According to r²SCAN, from the Fermi surface, RbNb4O5F (P4/mmm) has a mean plasma frequency of 2.57 eV.
According to hybrid DFT (HSE06), the lanthanum silver oxide LaAgO2 (R-3m) has a calculated least direct gap of 4.29 eV, a calculated band gap with spin-orbit coupling of 4.17 eV, a density of 5.96 g/cm³ and an energy above competing phases of -23 meV/atom.
According to DD-r²SCANH with spin-orbit coupling, the strontium gallium oxide Sr3Ga2O6 (R-3) has a calculated band gap of 5.97 eV.
At the DFT (r2SCAN) level, eta-carbide-type W3Fe3N(110) surface shows a surface energy of 2.79 J/m2.
At the r²SCAN, harmonic level, Co4ZnGa11 (P2/m) shows a lowest optical phonon at Γ (negative if imaginary) by r2SCAN of 52 cm⁻¹, a highest phonon at Γ without the LO shift by r2SCAN of 334 cm⁻¹, a lowest phonon among the waves that double the cell (negative if imaginary) by r2SCAN of 32 cm⁻¹, a most imaginary phonon (negative, or 0 if there is none) by r2SCAN of 0 cm⁻¹, a top of the phonon spectrum by r2SCAN of 336 cm⁻¹ and a mean phonon frequency by r2SCAN of 167 cm⁻¹.
At the DFT (PBEsol) level, a (0001) slab of rhenium nitride Re2N (P63/mmc) shows a surface energy of 1.37 J/m2.
According to DFT (PBEsol), Tb2SeS2 (Immm) (temperature: 300) has a lattice thermal conductivity in its best direction at 300 K by the Boltzmann equation in PBEsol of 6.64 W/(m K), a mean lattice thermal conductivity with one isotope of each element at 300 K by the Boltzmann equation in PBEsol of 5.45 W/(m K), a share of the heat-carrying phonons' scattering that is by four-phonon collisions at 300 K by the Boltzmann equation in PBEsol of 15.9 %, a free path beyond which half of the heat is carried at 300 K by the Boltzmann equation in PBEsol of 40.8 nm, a lattice thermal conductivity along a at 300 K by the Boltzmann equation in PBEsol of 6.64 W/(m K) and a lattice thermal conductivity along b at 300 K by the Boltzmann equation in PBEsol of 6.32 W/(m K).
At the hybrid DFT (HSE06) level, bismuth scandium oxide (C2/c) shows a calculated band gap of 3.84 eV.
At the DFT (r2SCAN) level, intermetallic IrIn5 (Pmma) shows a density of 9.29 g/cm³, an energy above competing phases of 16 meV/atom, a cohesive energy of 3.36 eV/atom and a states at Fermi level of 0.33 per eV per atom.
According to DFT (r2SCAN), Ba5SbI4 (I4/m) has a magnetic moment of 0.00 μB/atom.
According to r²SCAN+rVV10, Si2BAs(112) surface (I-42d) has a surface energy of 1.63 J/m2.
According to hybrid DFT (HSE06), Cu2HgSiTe2S2 (C2) has a calculated band gap of 1.05 eV.